Simulation summary

According to DFT-r2SCAN, Cs₂Cu₂Cl₂IBr (Amm2, orthorhombic) has an average distance from I to its 2 nearest neighbors of 2.593 angstrom.
At the r2SCAN+D3(BJ) level, Pd₂Te₂I₃Br (Pm, monoclinic) shows an average distance from I to its 2 nearest neighbors of 3.010 angstrom and an average distance from Br to its 2 nearest neighbors of 2.708 angstrom.